DFT results

Q: What does PBEsol+DMFT give for the Sn$_{6}$Fe$_{4}$Mg(100) surface [I$\bar{4}$2m] (9.8 Å slab)?
A: The largest persistent d-electron local moment in the paramagnet is 2.317 μ_B and the largest instantaneous d-shell magnetic moment is 2.584 μ_B.